Computed values

At the LDA level, monoclinic SnGe7O8 in Cm (remark: doubtful: it includes the strain energy of another functional's geometry) shows an energy of formation of -1.34 eV per atom.

According to LAK, trigonal ZrHf5N6 in P-3m1 (remark: doubtful: it includes the strain energy of another functional's geometry) has an energy of formation of -1.81 eV per atom.

According to PBE, cubic HfZrSr2O6 in Fm-3m (remark: doubtful: it includes the strain energy of another functional's geometry) has an energy of formation of -3.40 eV per atom.

According to rSCAN, rhombohedral Be2KBO3F2 in R-3c (remark: doubtful: it includes the strain energy of another functional's geometry) has an energy of formation of -3.09 eV per atom.

At the PBE level, LuNi9Si4 in I4/mcm shows an energy of formation of -0.56 eV per atom.

According to RPBE, orthorhombic HfAl2BaO6 in Imm2 (remark: doubtful: it includes the strain energy of another functional's geometry) has an energy of formation of -2.82 eV per atom.

According to r2SCAN+rVV10, trigonal Sn2SSe2Te in P3m1 (remark: doubtful: it includes the strain energy of another functional's geometry) has an energy of formation of -0.13 eV per atom.

At the RPBE level, monoclinic PtTi3Si4 in Pm shows an energy of formation of -0.57 eV per atom.

According to PBE, tetragonal AlSc2N3 in I4/mmm has an energy of formation of -1.65 eV per atom.

According to PBE, cubic LiMg2Ge in F-43m has an energy of formation of -0.13 eV per atom.

At the SevenNet-l3i5 (machine-learned potential) level, monoclinic Ni2Co2GeSi3 in Pm shows an energy of formation of -0.46 eV per atom.

According to r2SCAN, Hf3ZrO8 in P-4m2 (remark: doubtful: it includes the strain energy of another functional's geometry) has an energy of formation of -3.74 eV per atom.